DFT results

formula, space group, system, functional, remark, result
hexagonal NbMnAs (10-10) surface, "P-62m, no. 189", film 11.1 angstroms in thickness, r²SCAN, not the ground state, magnetic moment 1.10 Bohr magnetons per atom
monoclinic Ga2AlAs3, "C2, no. 5", -, PBEsol+D3, -, theoretical Eg (direct) 0.848 eV
Sr3AgIn, -, "film with its surfaces parallel to the (001) planes, thickness ≈ 11 Å, indexed as {110} in the underlying tetragonal cell, Tl substituted for the outermost In", GGA-PBEsol, -, average nearest-neighbor distance 3.249 Å; thickness between the outermost atoms 8.604 Å; substituent–host nearest-neighbor distance in the film 3.318 Å
LiNbO3-type ZnGeO3, -, "Mn_{Zn} center, 1/8 substitution", GGA-PBEsol, -, substitution energy E_sub 0.49 eV